Task: estimate the DFT (PBE) result for a (0001)-oriented surface of quartz (silicon dioxide) (space group P3$_{1}$21) (d$_{slab}$ = 5.5 Å).
Answer: ionization potential 8.25 eV
Measurements on SiO2 (amorphous) find an ionisation energy of 9.4 eV.

Q: What does HSE06@PBE give for rock-salt sodium hydride(001) surface (d$_{slab}$ = 12.0 Å)?
A: The ionization potential is 4.91 eV.

Q: What does r2SCAN meta-GGA give for an atomically thin sheet of PtPdSe$_{2}$S$_{2}$?
A: The ionization potential is 5.49 eV.

Q: What does HSE06@PBE give for a sheet of PbSnO2 (space group P4mm) (1 layer) (remark: doubtful)?
A: The ionization potential is 5.00 eV.